First-principles data

Crystal, System, Theory, Remark, Activation barrier with respect to the separately adsorbed reactants [eV]
surface step HI* + O* → OH* + I* over Si-terminated CoSi2(111), -, rev-vdW-DF2, this method missed its lab check, 0.06
reaction dmap* + O* → CH3N(CH2)CH2CH(CH3)O* + OH* on Ni(111), dmap: 1-dimethylamino-2-propoxide, r²SCAN+rVV10//rev-vdW-DF2, the same calculation in rev-vdW-DF2 missed its lab check, 1.28
reaction hfac* + O* → CF3C(O)CC(CF3)O* + OH* on Rh(211), hfac: hexafluoroacetylacetonate, rev-vdW-DF2, "this method missed its lab check; the barrier may be too low, as DFT didn't follow the whole path", 1.37
reaction Ru(CH2CHCHCH2)(PhEt)* + O* → Ru(CH2CHCHCH2)* + cyclo[C(CH2CH3)CH(O)CHCHCHCH]* on Ru(10-15), PhEt: ethylbenzene, r²SCAN+rVV10//rev-vdW-DF2, "the same calculation in rev-vdW-DF2 missed its lab check; the path may rise further; a much lower path may exist; only an estimate, as no saddle converged", 3.18
β-Mo2N(001) surface reaction Mo(NH2)F5(ad) + H(ad) → Mo(NH2)F4(ad) + HF(ad) (Mo/N termination), -, RPBE//rev-vdW-DF2, -, 1.44
the reaction MoO2Br2* + Al* → MoO2Br* + AlBr* on Mo(321), -, optB88-vdW//rev-vdW-DF2, "the same calculation in rev-vdW-DF2 missed its lab check; the barrier may be too low, as DFT didn't follow the whole path", 0.68
surface step TiI4* + AlCl3* → AlCl3I* + TiI3* on the aluminum-terminated (110) face of Al3Ti, -, RPBE//rev-vdW-DF2, "the program warned about an electronic state; only an estimate, as no saddle converged", 1.61
reaction Ir(acac)* + H* → Ir* + Hacac* on Ir(211), "Hacac: acetylacetone (enol), acac: acetylacetonate", rev-vdW-DF2, this method missed its lab check; a much lower path may exist; DFT didn't follow the whole path, 1.24
reaction MoO2Br2* + Si* → MoO2Br* + SiBr* on Si-terminated tetragonal MoSi2(112) precovered with 12.1 O per nm², lateral cell area: 1.24 nm², optB88-vdW//rev-vdW-DF2, "the same calculation in rev-vdW-DF2 missed its lab check on clean surfaces' barriers; the surface itself rearranges; the layer rearranges into a higher form than its reference, and a lower one may exist; it may split as it lands; the layer has a lower arrangement that the search missed; the barrier may be too high, as the path starts above the reactants' lowest state; the saddle has no imaginary mode on a rigid slab; may include a further rebuilding of the surface", 2.85
the reaction AlH(CH3)2* + TiF4* → AlH(CH3)2F* + TiF3* on Al-terminated γ-TiAl(110), -, optB88-vdW//rev-vdW-DF2, the same calculation in rev-vdW-DF2 missed its lab check, 0.58
the reaction H2O* + I* → HI* + OH* on Ru/Si-terminated CsCl-type RuSi(110), -, RPBE//rev-vdW-DF2, -, 1.11
reaction Ti(N(CH3)2)2Cl2* + SiI3* → Ti(N(CH3)2)2Cl* + SiClI3* on Si-terminated C54-TiSi2(111), -, rev-vdW-DF2, "this method missed its lab check; a lower path, on which other bonds change too, may exist; further bonds break past the saddle", 1.71